Relaxed structures from a DFT study of interstitial Zn at the perfect screw dislocation in GaAs (F-43m)

They can include metastable forms and reference structures, such as a clean host or a free molecule. Learned potentials proposed many of the starting structures, and made any amorphous part.

The defect in the dipole's cell (As288Ga288Zn, charge -2), relaxed in r2SCAN:
577
Lattice="21.2493 -19.6576 2.0034 20.655 19.6576 -2.0062 0 0 16.0337" pbc="T T T"
Ga 30.111 10.226 -0.942
Ga 13.85 6.875 -0.674
As 13.863 9.322 -0.729
As 27.777 9.471 -0.723
As 25.466 6.182 -0.55
Ga 16.177 10.157 -0.571
Ga 25.441 13.562 -0.566
As 18.52 6.107 -0.503
Ga 20.831 6.953 -0.482
As 20.827 9.407 -0.51
Ga 23.137 10.256 -0.546
As 16.18 12.607 -0.51
As 23.131 12.712 -0.477
Ga 18.541 3.656 -0.373
Ga 18.483 13.463 -0.43
As 18.489 15.915 -0.238
Ga 20.769 16.782 -0.236
As 20.645 19.231 0.023
As 38.436 -0.471 0.063
Ga 33.736 0.253 0.146
Ga 40.713 0.393 0.07
Ga 5.788 0.489 0.13
Ga 28.009 -2.812 0.295
Ga 14.112 -2.963 0.367
Ga 29.974 0.514 0.416
As 5.688 2.93 0.391
Ga 35.96 3.593 0.498
Ga 8.002 3.71 0.613
As 11.848 -3.888 0.692
As 33.67 2.726 0.71
As 8.012 6.176 0.714
As 30.427 -6.931 0.754
Ga 11.812 -6.305 0.783
Ga 31.287 6.93 0.942
As 10.345 9.417 0.945
Ga 10.335 6.957 1.038
As 31.293 9.396 1.011
As 9.463 -6.973 1.141
As 32.791 -3.751 1.1
Ga 32.758 -6.192 1.166
Ga 12.678 10.187 1.214
As 12.724 2.782 1.315
Ga 28.965 3.817 1.334
As 28.937 6.247 1.252
Ga 26.621 10.287 1.319
As 15.031 6.068 1.369
As 17.348 9.355 1.444
As 24.305 9.452 1.442
As 26.624 12.748 1.39
Ga 7.049 -2.766 1.546
Ga 15.034 3.616 1.509
As 21.996 6.147 1.529
Ga 17.345 6.903 1.48
Ga 24.308 6.995 1.46
Ga 19.657 10.203 1.497
Ga 14.995 13.437 1.475
As 4.753 -3.637 1.613
As 26.658 2.902 1.569
As 19.651 12.656 1.56
Ga 21.954 13.509 1.553
Ga 35.06 -2.95 1.668
As 10.704 -0.569 1.656
As 19.706 2.839 1.665
Ga 22.01 3.691 1.651
As 21.934 15.961 1.726
Ga 26.567 0.427 1.821
As 24.293 -0.398 1.92
Ga 12.938 0.366 1.902
Ga 19.771 0.391 1.933
As 17.481 -0.467 1.996
Ga 2.268 0.439 2.038
As 34.945 -0.519 2.109
As 6.958 -0.329 2.11
Ga 37.235 0.343 2.107
As 22.155 -3.703 2.211
Ga 17.554 -2.918 2.236
Ga 24.445 -2.841 2.195
As 20.003 -16.814 2.33
Ga 22.302 -15.957 2.328
As 19.916 -7.001 2.417
Ga 22.224 -6.152 2.396
As 15.257 -3.765 2.385
As 29.242 -3.614 2.424
As 37.165 2.792 2.446
Ga 4.531 3.737 2.413
As 22.282 -13.503 2.45
Ga 17.62 -12.758 2.514
Ga 24.593 -12.66 2.508
As 24.593 -10.205 2.522
Ga 19.931 -9.456 2.483
As 26.903 -6.904 2.535
Ga 15.276 -6.22 2.533
As 15.31 -13.596 2.629
As 17.619 -10.298 2.55
Ga 26.907 -9.352 2.636
Ga 10.612 -2.916 2.615
Ga 29.226 -6.063 2.667
As 9.174 3.019 2.713
Ga 12.966 -9.495 2.779
As 12.968 -7.041 2.782
Ga 32.467 3.622 2.804
Ga 29.916 0.602 2.871
As 32.469 6.09 2.887
Ga 31.634 -2.964 3.018
Ga 9.075 0.615 3.068
As 11.528 6.113 3.114
Ga 30.119 10.236 3.068
As 33.926 -7.022 3.224
Ga 8.297 -6.101 3.211
Ga 11.524 3.647 3.214
As 30.12 2.996 3.311
Ga 13.854 6.903 3.324
Ga 27.781 7.021 3.296
As 13.857 9.356 3.253
As 27.784 9.474 3.295
As 8.322 -3.628 3.38
Ga 16.174 10.173 3.427
Ga 25.437 13.552 3.435
As 18.514 6.096 3.507
As 25.469 6.185 3.455
Ga 20.826 6.944 3.526
As 20.824 9.4 3.498
Ga 23.135 10.248 3.464
As 16.174 12.623 3.479
As 23.129 12.703 3.529
As 16.218 2.796 3.573
Ga 18.532 3.642 3.639
Ga 25.485 3.726 3.552
Ga 18.479 13.47 3.57
As 36.222 -3.774 3.674
Ga 3.565 -2.83 3.68
As 23.176 2.884 3.67
As 18.459 15.923 3.732
Ga 38.519 -2.923 3.764
As 27.803 -0.324 3.821
Ga 20.748 16.785 3.756
Ga 16.252 0.358 3.946
Ga 23.198 0.433 3.911
As 3.388 -0.391 4.017
As 20.925 -0.434 3.954
As 20.651 19.233 4.045
As 31.516 -0.774 4.062
As 13.924 -0.49 4.054
As 38.44 -0.474 4.06
Ga 5.652 0.446 4.089
Ga 40.73 0.388 4.074
As 25.598 -3.646 4.242
Ga 20.999 -2.884 4.192
Ga 27.875 -2.768 4.215
Ga 33.741 0.246 4.192
As 23.478 -16.769 4.309
As 18.709 -3.743 4.253
Ga 18.813 -16.015 4.37
As 23.399 -6.951 4.429
Ga 18.753 -6.196 4.417
Ga 14.075 -2.935 4.376
As 5.71 2.915 4.4
As 18.797 -13.556 4.497
As 25.764 -13.467 4.52
Ga 21.107 -12.708 4.465
As 21.102 -10.252 4.49
Ga 23.416 -9.404 4.51
As 16.447 -7.038 4.524
Ga 25.709 -6.091 4.486
Ga 35.945 3.573 4.512
Ga 16.453 -9.494 4.573
Ga 14.137 -12.783 4.678
Ga 28.076 -12.637 4.679
As 14.144 -10.327 4.735
As 28.081 -10.185 4.667
As 30.415 -6.941 4.749
As 11.744 -3.671 4.68
As 33.634 2.711 4.705
Ga 7.998 3.845 4.672
As 7.991 6.268 4.736
Ga 11.762 -6.158 4.784
Ga 30.408 -9.395 4.891
As 10.353 9.428 4.949
Ga 31.286 6.921 4.956
Ga 10.339 6.972 5.043
As 31.291 9.389 5.019
As 32.758 -3.817 5.146
As 9.457 -6.953 5.157
Ga 32.744 -6.236 5.211
Ga 12.692 10.177 5.223
As 28.949 6.188 5.264
Ga 26.612 10.29 5.326
As 12.718 2.733 5.354
Ga 28.944 3.729 5.362
As 15.021 6.062 5.371
As 17.341 9.359 5.445
As 26.608 12.743 5.402
Ga 7.07 -2.806 5.522
Ga 15.03 3.599 5.524
As 21.994 6.146 5.538
Ga 17.339 6.902 5.486
Ga 24.306 6.985 5.47
As 24.302 9.444 5.451
Ga 19.654 10.205 5.501
Ga 15.007 13.434 5.478
As 4.762 -3.653 5.614
As 26.627 2.932 5.574
As 19.651 12.661 5.561
Ga 21.957 13.514 5.557
Ga 35.017 -2.971 5.69
Ga 9.037 0.565 5.673
As 19.711 2.838 5.673
Ga 22.018 3.691 5.66
As 21.932 15.97 5.718
Ga 26.662 0.488 5.798
As 17.482 -0.475 5.946
As 24.367 -0.378 5.928
Ga 19.762 0.388 5.914
As 6.834 -0.383 6.038
Ga 31.162 -2.251 6.073
As 34.989 -0.533 6.114
Ga 12.842 0.326 6.119
Ga 37.269 0.335 6.111
Ga 2.283 0.441 6.08
As 22.149 -3.696 6.228
Ga 17.552 -2.922 6.241
Ga 24.433 -2.824 6.204
As 20.002 -16.817 6.337
Ga 22.303 -15.962 6.333
As 29.062 -3.529 6.287
As 19.916 -7 6.433
Ga 22.224 -6.148 6.411
As 15.255 -3.773 6.372
Ga 4.531 3.741 6.394
As 22.291 -13.504 6.458
Ga 17.611 -12.766 6.526
Ga 24.603 -12.649 6.518
As 24.603 -10.191 6.529
Ga 19.928 -9.457 6.496
As 26.924 -6.875 6.536
Ga 15.275 -6.227 6.531
As 37.167 2.782 6.452
As 15.298 -13.611 6.647
As 17.616 -10.303 6.565
Ga 26.925 -9.342 6.639
Ga 29.257 -6.005 6.646
As 9.17 2.881 6.646
As 12.96 -7.039 6.732
Ga 12.962 -9.497 6.756
Ga 10.611 -3.018 6.828
Ga 32.441 3.583 6.839
As 32.461 6.067 6.899
As 10.69 -0.591 7.078
As 11.513 6.112 7.116
Ga 30.113 10.226 7.076
As 33.944 -7.045 7.246
Ga 8.275 -6.111 7.23
Ga 11.481 3.649 7.189
As 30.097 2.936 7.345
Ga 13.85 6.889 7.33
Ga 27.776 7.024 7.284
As 13.859 9.339 7.263
As 27.779 9.472 7.292
As 8.279 -3.651 7.42
Ga 16.174 10.168 7.435
Ga 25.439 13.56 7.45
As 18.521 6.109 7.513
As 25.469 6.181 7.467
Ga 20.832 6.953 7.536
As 20.825 9.409 7.506
Ga 23.137 10.255 7.47
As 16.179 12.62 7.487
As 23.129 12.712 7.538
As 16.243 2.803 7.585
Ga 18.544 3.657 7.645
Ga 25.493 3.724 7.601
Ga 18.484 13.468 7.575
As 36.257 -3.778 7.667
Ga 3.572 -2.822 7.677
As 23.179 2.883 7.684
As 18.471 15.92 7.737
Ga 38.543 -2.923 7.761
Ga 20.758 16.783 7.758
As 31.599 -0.759 7.873
As 27.697 -0.343 7.872
Ga 16.419 0.367 7.948
Ga 23.195 0.43 7.903
As 14.177 -0.512 8.042
As 3.491 -0.378 8.033
As 20.903 -0.428 7.958
As 20.656 19.232 8.029
As 38.44 -0.478 8.076
Ga 40.717 0.392 8.079
Ga 5.791 0.491 8.143
Ga 21.01 -2.877 8.218
Ga 27.84 -2.767 8.228
Ga 33.825 0.242 8.195
As 23.476 -16.764 8.32
As 18.71 -3.733 8.27
As 25.58 -3.655 8.25
Ga 18.814 -16.016 8.377
As 23.404 -6.952 8.439
Ga 18.747 -6.189 8.429
Ga 14.118 -2.962 8.388
Ga 29.806 0.732 8.402
As 5.69 2.932 8.406
As 18.8 -13.558 8.504
As 25.771 -13.459 8.531
Ga 21.11 -12.709 8.47
As 21.107 -10.253 8.497
Ga 23.42 -9.403 8.518
As 16.438 -7.03 8.535
Ga 25.715 -6.095 8.494
Ga 35.958 3.573 8.519
Ga 16.444 -9.49 8.583
Ga 8.004 3.712 8.629
Ga 14.124 -12.775 8.691
Ga 28.078 -12.607 8.72
As 14.125 -10.305 8.743
As 28.091 -10.154 8.689
As 30.458 -6.897 8.739
As 11.852 -3.887 8.712
As 33.653 2.702 8.722
As 8.015 6.18 8.728
Ga 11.814 -6.304 8.801
Ga 30.424 -9.363 8.889
Ga 31.295 6.934 8.966
As 10.353 9.427 8.954
As 31.297 9.399 9.029
As 32.92 -3.798 9.102
Ga 10.335 6.965 9.052
As 9.464 -6.973 9.159
Ga 32.799 -6.203 9.234
Ga 12.698 10.156 9.238
As 12.724 2.783 9.332
As 28.939 6.268 9.273
Ga 26.621 10.285 9.337
Ga 28.977 3.844 9.381
As 15.028 6.074 9.377
As 26.622 12.746 9.407
Ga 15.033 3.621 9.521
As 21.997 6.148 9.548
Ga 17.343 6.909 9.493
Ga 24.31 6.993 9.48
As 17.343 9.362 9.455
As 24.304 9.451 9.46
Ga 19.653 10.208 9.51
Ga 15.031 13.431 9.498
As 4.749 -3.638 9.627
Ga 7.045 -2.766 9.562
As 26.672 2.914 9.596
As 19.646 12.662 9.573
Ga 21.95 13.512 9.567
Ga 35.137 -2.981 9.726
As 10.703 -0.569 9.672
As 19.711 2.841 9.685
Ga 22.017 3.691 9.674
As 21.92 15.965 9.732
Ga 31.137 -2.097 9.803
Ga 12.937 0.367 9.919
Ga 26.57 0.443 9.869
As 17.487 -0.464 10.018
As 24.303 -0.394 9.954
Ga 2.276 0.441 10.047
Ga 19.779 0.393 9.959
As 6.955 -0.33 10.126
Ga 37.27 0.34 10.129
As 29.134 -3.518 10.229
As 35.001 -0.546 10.154
As 20.002 -16.814 10.347
Ga 22.304 -15.953 10.344
As 22.189 -3.695 10.252
Ga 17.562 -2.915 10.265
Ga 24.493 -2.832 10.26
As 19.924 -6.998 10.438
Ga 22.234 -6.145 10.422
As 15.263 -3.762 10.408
Ga 4.534 3.743 10.427
As 22.289 -13.496 10.467
Ga 17.617 -12.765 10.533
Ga 24.601 -12.646 10.525
As 24.61 -10.185 10.537
Ga 19.932 -9.455 10.501
As 26.939 -6.855 10.546
As 37.169 2.787 10.468
As 15.304 -13.61 10.648
As 17.62 -10.302 10.568
Ga 15.279 -6.217 10.553
Ga 29.283 -6.004 10.64
Ga 10.61 -2.915 10.631
Ga 26.927 -9.318 10.651
As 9.173 3.018 10.729
Ga 12.969 -9.492 10.798
As 12.971 -7.039 10.801
Ga 29.965 0.668 10.874
Ga 32.489 3.625 10.86
As 32.482 6.093 10.907
Ga 9.072 0.614 11.084
As 11.528 6.113 11.128
Ga 30.119 10.237 11.086
Ga 8.294 -6.101 11.227
Ga 11.521 3.647 11.228
As 33.974 -7.066 11.253
Ga 13.859 6.89 11.345
Ga 27.783 7.02 11.327
As 13.864 9.336 11.284
As 27.785 9.474 11.315
As 8.318 -3.627 11.396
Zn 32.637 -3.172 11.43
As 30.145 3.042 11.361
Ga 16.179 10.165 11.45
As 18.511 6.101 11.521
As 25.471 6.186 11.478
Ga 20.823 6.948 11.542
As 20.82 9.404 11.513
Ga 23.131 10.25 11.48
As 16.187 12.615 11.509
As 23.124 12.706 11.545
Ga 25.433 13.552 11.452
As 16.215 2.801 11.587
Ga 25.499 3.727 11.586
Ga 18.488 13.471 11.594
As 36.319 -3.785 11.717
Ga 3.555 -2.83 11.691
As 23.187 2.885 11.693
Ga 18.529 3.646 11.654
Ga 38.587 -2.919 11.783
As 18.483 15.924 11.77
Ga 20.764 16.787 11.781
As 27.865 -0.268 11.859
Ga 23.217 0.434 11.948
As 31.476 -0.905 12.041
As 3.385 -0.391 12.033
As 20.939 -0.431 11.981
Ga 16.25 0.362 11.961
As 13.922 -0.489 12.07
As 38.487 -0.472 12.071
Ga 5.649 0.446 12.105
Ga 40.759 0.395 12.084
As 20.655 19.235 12.068
Ga 21.028 -2.881 12.229
Ga 33.68 0.195 12.2
As 23.481 -16.766 12.323
As 18.729 -3.738 12.279
As 25.757 -3.607 12.294
Ga 28.092 -2.693 12.276
Ga 18.815 -16.012 12.387
As 23.431 -6.93 12.446
Ga 18.76 -6.191 12.436
Ga 14.07 -2.934 12.392
As 5.709 2.915 12.415
As 18.802 -13.553 12.515
As 25.771 -13.458 12.535
Ga 21.113 -12.7 12.481
As 21.114 -10.241 12.506
Ga 23.431 -9.388 12.525
As 16.453 -7.034 12.541
Ga 25.751 -6.061 12.512
Ga 35.94 3.561 12.538
Ga 16.458 -9.491 12.59
Ga 14.145 -12.78 12.7
Ga 28.084 -12.624 12.692
As 28.097 -10.167 12.68
As 11.74 -3.669 12.696
As 33.64 2.679 12.747
Ga 7.996 3.845 12.685
As 14.149 -10.324 12.753
As 30.452 -6.89 12.769
Ga 11.761 -6.156 12.801
As 7.99 6.267 12.75
Ga 30.424 -9.358 12.891
Ga 31.287 6.921 12.978
As 10.351 9.43 12.963
As 31.292 9.389 13.035
Ga 10.336 6.974 13.055
As 9.455 -6.952 13.174
Ga 32.826 -6.305 13.251
As 28.953 6.18 13.294
Ga 12.7 10.129 13.268
Ga 26.61 10.292 13.344
As 12.715 2.733 13.37
Ga 28.966 3.717 13.439
As 15.021 6.057 13.395
As 26.606 12.744 13.418
Ga 7.062 -2.805 13.537
Ga 15.028 3.596 13.542
Ga 17.338 6.899 13.505
Ga 24.304 6.988 13.488
As 17.343 9.354 13.468
As 24.3 9.446 13.467
Ga 19.654 10.204 13.521
Ga 15.021 13.417 13.514
As 33.048 -3.921 13.56
As 4.753 -3.652 13.629
As 26.642 2.927 13.608
As 21.991 6.149 13.553
As 19.653 12.66 13.587
Ga 21.958 13.516 13.578
Ga 9.033 0.565 13.69
As 19.708 2.841 13.686
Ga 22.015 3.695 13.674
As 21.935 15.971 13.747
Ga 35.251 -2.957 13.797
Ga 19.759 0.391 13.927
Ga 26.711 0.479 13.855
As 17.479 -0.473 13.959
As 24.406 -0.377 13.96
As 35.041 -0.526 14.114
As 6.829 -0.383 14.055
Ga 12.838 0.326 14.134
Ga 37.293 0.337 14.105
Ga 2.284 0.441 14.101
Ga 24.533 -2.824 14.246
Ga 22.307 -15.958 14.348
As 22.217 -3.685 14.253
Ga 17.546 -2.921 14.252
As 20.009 -16.812 14.353
As 19.93 -6.993 14.448
Ga 22.242 -6.139 14.426
As 15.25 -3.772 14.385
As 29.292 -3.586 14.435
Ga 4.53 3.737 14.411
As 22.293 -13.501 14.473
Ga 17.612 -12.765 14.544
Ga 24.603 -12.65 14.533
As 24.604 -10.195 14.545
Ga 19.934 -9.451 14.511
Ga 15.274 -6.227 14.546
As 37.181 2.785 14.472
As 17.621 -10.3 14.581
As 26.931 -6.895 14.556
As 15.301 -13.617 14.666
Ga 26.924 -9.353 14.655
As 12.959 -7.039 14.747
Ga 29.26 -6.041 14.701
As 9.166 2.88 14.662
Ga 12.962 -9.496 14.773
Ga 10.606 -3.017 14.843
Ga 32.419 3.569 14.872
As 32.458 6.058 14.916
Ga 31.594 -2.79 15.125
As 10.686 -0.59 15.095
As 31.704 -0.39 15.08
As 11.51 6.11 15.132
Ga 8.273 -6.11 15.247
Ga 11.478 3.649 15.204
As 33.97 -7.104 15.295
Ga 27.775 7.024 15.304
As 8.274 -3.651 15.434
As 30.099 2.844 15.401
As 16.24 2.801 15.602
Ga 25.485 3.724 15.615
Ga 3.573 -2.822 15.699
As 23.172 2.884 15.696
As 36.351 -3.799 15.772
Ga 38.603 -2.916 15.824
As 27.77 -0.388 15.92
Ga 23.193 0.43 15.91
As 20.9 -0.428 15.966
Ga 16.415 0.367 15.962
As 14.173 -0.512 16.056
As 3.488 -0.379 16.056
Ga 21.007 -2.879 16.211
As 23.476 -16.765 16.337
As 18.707 -3.734 16.273
As 25.688 -3.657 16.31
Ga 18.818 -16.009 16.393
Ga 18.747 -6.189 16.439
As 18.805 -13.553 16.52
As 25.768 -13.465 16.547
Ga 21.112 -12.706 16.485
As 21.109 -10.251 16.513
Ga 23.422 -9.404 16.533
As 16.437 -7.031 16.549
As 23.41 -6.952 16.454
Ga 25.724 -6.103 16.514
Ga 16.443 -9.491 16.598
Ga 14.119 -12.779 16.706
Ga 28.075 -12.616 16.737
As 28.085 -10.169 16.707
As 14.124 -10.307 16.758
Ga 30.419 -9.387 16.914
